- Ag4Mo5O17 in P-1: hybrid DFT (HSE06) calculated direct band gap 3.32 eV, mass per unit volume 5.05 g/cm³, E_hull (compound itself excluded from the hull) 17 meV per atom
- NiCu7 in R-3m: DFT (r2SCAN) calculated band gap 0.00 eV